{"compound": "La4Se3", "space_group": "R-3m", "method": "rev-vdW-DF2", "density of states N(E) averaged over approximately E_F ± 0.2 eV [states/eV per atom]": 1.033}
{"compound": "AuPt5", "space_group": "C2/m", "system": "at 16 GPa", "method": "MS1", "density of states N(E) averaged over approximately E_F ± 0.2 eV [states/eV per atom]": 1.312}
{"compound": "SmAsSe", "space_group": "P4/nmm", "system": "under biaxial strain of -1.2% in the (001) plane", "method": "SevenNet-0 (machine-learned potential)", "volume per atom [Å³/atom]": 23}
{"compound": "Gd2C (digadolinium carbide)", "space_group": "R-3m", "system": "[0001] axis strained uniaxially by -1%", "method": "MACE-MPA-0 (machine-learned potential)", "volume per atom [Å³/atom]": 24}
{"compound": "Pb3Cd3Se2Te4", "space_group": "Cm", "method": "MACE-MPA-0 (machine-learned potential)", "volume per atom [Å³/atom]": 36}
{"compound": "TiSiO4 (titanium orthosilicate)", "space_group": "I-4m2", "method": "MACE-MPA-0 (machine-learned potential)", "lowest q = 0 optical phonon frequency ν_opt (minus sign if imaginary) [cm-1]": 231.2}
{"compound": "TiTe2 (titanium ditelluride)", "space_group": "Pa-3", "method": "r²SCAN+D3(BJ)", "calculated density [g/cm³]": 6.201, "mean NN distance [Å]": 2.859, "lattice constant a [Å]": 6.873, "closest interatomic contact involving titanium [Å]": 2.859, "lab value": "TiTe2 (P-3m1): density = 6.28 g/cm³"}
{"compound": "CoCu2Al4", "space_group": "C2/m", "method": "r²SCAN", "volume per atom [Å³/atom]": 13}
{"compound": "Co7Ni2", "space_group": "Immm", "system": "under biaxial strain of -1% in the (100) plane", "method": "GGA-PBEsol", "lattice constant a [Å]": 2.462, "b-axis lattice constant [Å]": 3.437, "lattice parameter c [Å]": 21.84, "calculated density [g/cm³]": 9.523, "mean NN distance [Å]": 2.419, "shortest Co–neighbor distance in the first coordination shell [Å]": 2.415}
{"compound": "NiAgIr3", "space_group": "Cm", "method": "PET-OMat-S (machine-learned potential)", "volume per atom [Å³/atom]": 14}
{"compound": "VZrPbSrO6", "space_group": "F-43m", "method": "HSE", "calculated electronic band gap [eV]": 0.0}
{"compound": "ScV2", "space_group": "P6/mmm", "system": "+3% biaxial strain in the (0001) plane", "method": "HSE", "calculated electronic band gap [eV]": 0.0}
{"compound": "Ag2LiPCl6", "space_group": "R3", "system": "under biaxial strain of -2% in the (0001) plane", "method": "HSE06+D3", "out-of-plane strain normal to (0001) [%]": 2.951}
{"compound": "Si2CN4", "space_group": "Aea2", "system": "+1% uniaxial strain along [010], other dimensions held", "method": "WC", "electron band mass [m_0]": 0.93}
{"compound": "BiIn2Se", "space_group": "P4/mmm", "method": "r²SCAN+SOC", "volume per atom [Å³/atom]": 28}
{"compound": "Ni7Fe6Pt", "space_group": "P4/mmm", "system": "under an applied pressure of 4.5 GPa", "method": "r²SCAN", "calculated electronic band gap [eV]": 0.0}
{"compound": "Sn3Ag2Ni", "space_group": "P3m1", "method": "GGA-PBEsol", "volume per atom [Å³/atom]": 20}
{"compound": "Ca3Se2S", "space_group": "Pm", "method": "GGA-PBEsol", "ΔH_f [eV per atom]": -1.9}
{"compound": "FeB-type zirconium monogermanide", "method": "optB86b-vdW", "density of states N(E) averaged over approximately E_F ± 0.2 eV [states/eV per atom]": 0.247}
{"compound": "C8H10INO", "space_group": "P-1", "method": "SevenNet-0+D3(BJ) (machine-learned potential)", "remark": "without LO-TO splitting", "highest-frequency Γ mode without LO–TO splitting [cm-1]": 3206}
{"compound": "CdAu2GeS4", "space_group": "I-42m", "method": "B1WC", "calculated smallest direct gap [eV]": 0.365}
{"compound": "LuLiCl4", "space_group": "I4_1/a", "method": "DD-r²SCANH", "calculated smallest direct gap [eV]": 7.620, "median energy of optical transitions [eV]": 12.21}
{"compound": "In3CdBi", "space_group": "P21/m", "method": "AM05", "remark": "doubtful", "density of states N(E) averaged over approximately E_F ± 0.2 eV [states/eV per atom]": 0.438}
{"compound": "BiZnK", "space_group": "P4/nmm", "method": "DFT-LDA", "ΔH_f [eV per atom]": -0.3}